rhombohedral InAu<sub>2</sub>Sb(11-20) slab (R-3m), 6.3 Å thick
functional: DFT (r2SCAN)
remark: doubtful: the cell's symmetry or starting geometry may have kept it from a lower structure
density of states within about 0.2 eV of the Fermi level: 0.567 states/eV per atom

tetragonal MgLa<sub>2</sub>Co<sub>2</sub>(101) slab (P4/mbm), 8.7 Å thick
functional: DFT-PBEsol
density of states within about 0.2 eV of the Fermi level: 0.859 states/eV per atom